We ran r²SCAN on a neutral Cd antisite on the Zn site (site 1 of 2) in ordered Cd0.5Zn0.5Se (R3m, rhombohedral) (32-site supercell, all Δμ = 0 relative to the elemental phases) and found that its formation energy is 0.16 eV. When a neutral Pd vacancy in BaSrPd2Zn2 (P-3m1) (24-atom cell, from the pure elements) is calculated with MS-PBEl (remark: doubtful: it includes the strain energy of another functional's geometry), the formation energy is 1.37 eV. When a neutral As antisite on the In site (site 6 of 6) in In6P2As3Sb (P1, triclinic) (24-site supercell, all Δμ = 0 relative to the elemental phases) is calculated with PET-OMat-S (machine-learned potential), the formation energy is 1.34 eV. We ran PET-MAD-S 1.6 (machine-learned potential) on a neutral Zn antisite on the Ru site in TiRuRhZn (P4mm, tetragonal) (32-site supercell, all Δμ = 0 relative to the elemental phases) and found that its formation energy is 0.23 eV. When a neutral Sn antisite on the Ag site in Ag3SnSe3 (R-3, rhombohedral) (28-site supercell, all Δμ = 0 relative to the elemental phases) is calculated with HSE (remark: doubtful: it includes the strain energy of another functional's geometry), the formation energy is -0.72 eV. When a neutral Sn vacancy defect in SnSi6 (C2/m, monoclinic) (42-site supercell, μ_Sn at the Sn-rich limit) is calculated with HSE (remark: doubtful: it includes the strain energy of another functional's geometry), the formation energy is 2.64 eV. When a neutral Li vacancy defect (site 2 of 2) in Li2CaThTe4 (P2/m, monoclinic) (32-site supercell, all Δμ = 0 relative to the elemental phases) is calculated with r²SCAN, the formation energy is 2.91 eV. When a neutral Sc vacancy (14-fold site) in Sc5Sn2Sb (I4/mcm) (32-atom cell, from the pure elements) is calculated with PET-OMAD-S (machine-learned potential), the formation energy is 1.87 eV. When a neutral Hf antisite on the Rh site in Hf2Ti3Rh (R-3m, rhombohedral) (24-site supercell, all Δμ = 0 relative to the elemental phases) is calculated with PET-OMAD-S (machine-learned potential), the formation energy is 2.98 eV. We ran HSE on a neutral Au vacancy (next to 4 Ag and 8 Au) in Au3Ag2 (P4/m) (30-atom cell, Au-rich) (remark: doubtful: it includes the strain energy of another functional's geometry) and found that its formation energy is 0.71 eV. When neutral interstitial Hf in In2HfSe3 (P21/m, monoclinic) (48-site supercell, all Δμ = 0 relative to the elemental phases) is calculated with r²SCAN+rVV10 (remark: doubtful: it includes the strain energy of another functional's geometry), the formation energy is 1.16 eV. We ran MACE-MPA-0 (machine-learned potential) on a neutral Fe vacancy defect in Fe3Ni (R-3m, rhombohedral) (32-site supercell, μ_Ni at the Ni-rich limit) and found that its formation energy is 1.78 eV. When the neutral H interstitial in NbPt6Sn (P4/mmm, tetragonal) (32-site supercell, all Δμ = 0 relative to the elemental phases) is calculated with PET-MAD-S 1.6 (machine-learned potential), the formation energy is 1.07 eV. We ran PET-OMAD-S (machine-learned potential) on a neutral Ag vacancy defect in ordered Ba0.5Sr0.5AgZn (P-3m1, trigonal) (24-site supercell, all Δμ = 0 relative to the elemental phases) and found that its formation energy is 0.89 eV. When neutral interstitial Zn in ordered CaMg0.5Zn1.5 (R-3m, rhombohedral) (24-site supercell, all Δμ = 0 relative to the elemental phases) is calculated with GGA-PBEsol, the formation energy is -0.05 eV. We ran r²SCAN on a neutral Ca antisite on the Mg site (next to 2 Ca, 3 In and 5 Mg) in Ca3Mg7In4 (P-1, triclinic) (28-site supercell, all Δμ = 0 relative to the elemental phases) and found that its formation energy is 0.26 eV.